Calculated properties

- RbVBr₃ (101̄0) surface (space group P6₃/mmc), 19.0-Å-thick slab: HSE magnetic moment 0.6 μB per atom
- SrGa2S4 (space group I422): PET-OMat-S (machine-learned potential) formation energy -1.1 eV per atom
- TbAl3B4O12 (space group R32): r²SCAN largest spin moment on one atom 5.823 μB
- La2CuZn4Ga3 (space group C222): r²SCAN density of states within about 0.4 eV of the Fermi level 0.438 states/eV per atom